* bare Mo(110), reaction Mo(cht)(CO)3 → Mo(cht)(CO)2* + CO* (Mo(cht)(CO)3 = tricarbonyl(cycloheptatriene)molybdenum) at a full inhibitor layer of 3-hexyne (bound by hexyne → C6H9* + ½ H2; 3.3 per nm²), 1.54 nm² cell, gas at 10 Pa: transition-state theory on rev-vdW-DF2//r2SCAN+rVV10 (remark: not checked against measurements; a spectator ligand has slipped on or left its metal; an unconfirmed saddle; with estimated vibrations) log10 of the net rate per site in s⁻¹, ignoring competing reactions (150 °C) -25.6, log10 of the net rate per site in s⁻¹, ignoring competing reactions (250 °C) -21.6, log10 of the net rate per site in s⁻¹, ignoring competing reactions (350 °C) -18.8
* a-HfO2 with an OH site density of 6.7 sites/nm², reaction [C4H4N]* + HfCp(NMe2)3 → NMe2* + [C4H4N]Hf(C5H5)(NMe2)2 (HfCp(NMe2)3 = (cyclopentadienyl)tris(dimethylamido)hafnium) at a full inhibitor layer of pyrrole (bound by pyrrole + OH* → C4H4N* + H2O; 3.3 per nm²), less one molecule per cell,, in-plane cell area 1.19 nm², pressure of the gas 10 Pa: transition-state theory on ωB97M-V//r2SCAN+rVV10 (remark: not checked against measurements; from a constrained structure, not a true saddle; one patch of a glass that a learned potential made; with estimated vibrations) log10 of the net rate per site in s⁻¹, ignoring competing reactions (150 °C) -2.5, log10 of the net rate per site in s⁻¹, ignoring competing reactions (250 °C) -1.8, log10 of the net rate per site in s⁻¹, ignoring competing reactions (350 °C) -2.2